Q: What does r2SCAN+rVV10 give for MoOF4 adsorbed on a full inhibitor layer of (dimethylamino)trimethylsilane (bound by SiMe3(NMe2) → SiC5H14N* + ½ H2; 2.0 per nm²), less one molecule per cell, on pristine Mo(110) (1.54 nm² cell) (remark: not checked against measurements)?
A: The molecular adsorption energy (negative if bound) is -4.46 eV.

Q: What does r2SCAN+rVV10 give for benzotriazole adsorbed on methylated a-SiO2 slab modeling SiOCH, bearing 2.8 Si-CH3 groups and 1.4 OH groups per nm² (1.45 nm² cell) (remark: not checked against measurements; one patch of a glass that a learned potential made; the slab may have a lower form)?
A: The molecular adsorption energy (negative if bound) is -0.94 eV.

Q: What does rev-vdW-DF2//r2SCAN+rVV10 give for H2O adsorbed on a full inhibitor layer of acetic acid (bound by AcOH + OH* → C2H3O2* + H2O; 6.7 per nm²) on amorphous HfO2 with 6.7 OH per nm² (1.19 nm² cell) (remark: r2SCAN+rVV10 missed its lab check on layers' densities and losses; one patch of a glass that a learned potential made)?
A: The molecular adsorption energy (negative if bound) is -0.56 eV.

Q: What does rev-vdW-DF2//r2SCAN+rVV10 give for MoF6 adsorbed on a full inhibitor layer of butylphosphonic acid (bound by BuPO3H2 → PC4H10O3* + ½ H2; 5.6 per nm²) on bare TiN(100) surface (1.78 nm² cell) (remark: not checked against measurements; the adsorbed precursor is ionized, so this holds only at about one per cell)?
A: The molecular adsorption energy (negative if bound) is -0.96 eV.

Q: What does HSE06-D3(BJ)//r2SCAN+rVV10 give for H2 adsorbed on Cu2O(100) with 5.6 bridging OH per nm² (a model of copper's native oxide), carrying the product of Ru(EtCp)2 → C14H17Ru* + H* (by C-H scission, and then H2O leaves to the gas, taking the surface's OH with it) (1.43 nm² cell) (remark: not checked against measurements; the precursor's own reaction is doubtful; the reference surface relaxed to a lower form)?
A: The molecular adsorption energy (negative if bound) is -0.13 eV.

Q: What does RPBE//r2SCAN+rVV10 give for NH3 adsorbed on a full inhibitor layer of bis(dimethylamino)dimethylsilane (bound by SiMe2(NMe2)2 → SiC4H12N* + C2H6N*; 1.3 per nm²) on pristine W(110) (1.48 nm² cell) (remark: r2SCAN+rVV10 missed its lab check on layers' densities and losses)?
A: The molecular adsorption energy (negative if bound) is 0.35 eV.

Task: estimate the HSE06-D3(BJ)//r2SCAN+rVV10 result for bis(ethylbenzene)molybdenum adsorbed on a full inhibitor layer of ethanol (bound by EtOH + OH* → C2H5O* + H2O; 5.4 per nm²) on amorphous Al2O3 with 7.2×10¹⁴ OH/cm² (1.11 nm² cell) (remark: not checked against measurements; crowded by its periodic images; one patch of a glass that a learned potential made; the slab has a lower form).
Answer: molecular adsorption energy (negative if bound) -0.78 eV

Task: estimate the optB88-vdW//r2SCAN+rVV10 result for bis(ethylcyclopentadienyl)ruthenium adsorbed on a full inhibitor layer of trichloro(propyl)silane (bound by Si(nPr)Cl3 + H* → SiC3H7Cl2* + HCl; 2.6 per nm²), less one molecule per cell, on amorphous Si3N4 with 4.3 NH2 and 4.3 NH per nm² (1.16 nm² cell) (remark: not checked against measurements; one patch of a glass that a learned potential made; the slab has a lower form).
Answer: molecular adsorption energy (negative if bound) -0.99 eV

Task: estimate the rev-vdW-DF2//r2SCAN+rVV10 result for trichloro(cyclopentadienyl)hafnium adsorbed on amorphous TiO2 with 4.1×10¹⁴ OH/cm² (1.46 nm² cell) (remark: not checked against measurements; one patch of a glass that a learned potential made).
Answer: molecular adsorption energy (negative if bound) -1.45 eV

Q: What does optB88-vdW//r2SCAN+rVV10 give for bis(ethylcyclopentadienyl)ruthenium adsorbed on a full inhibitor layer of benzotriazole (bound by benzotriazole → C6H4N3* + ½ H2; 4.7 per nm²) on bare Cu(111) (1.48 nm² cell) (remark: not checked against measurements)?
A: The molecular adsorption energy (negative if bound) is -0.76 eV.

Q: What does optB88-vdW//r2SCAN+rVV10 give for HfCl4 adsorbed on a full inhibitor layer of 3-hexyne (bound by hexyne → C6H9* + ½ H2; 3.4 per nm²), less one molecule per cell, on pristine Co(0001) (1.47 nm² cell) (remark: not checked against measurements)?
A: The molecular adsorption energy (negative if bound) is -0.78 eV.

Q: What does optB88-vdW//r2SCAN+rVV10 give for MoO2Cl2 adsorbed on a full inhibitor layer of butylphosphonic acid (bound by BuPO3H2 + OH* → PC4H10O3* + H2O; 4.5 per nm²) on hydroxylated monoclinic ZrO2(-111), with 4.5 bridging OH per nm² (1.33 nm² cell) (remark: not checked against measurements; the reference layer relaxed to a lower form)?
A: The molecular adsorption energy (negative if bound) is -0.66 eV.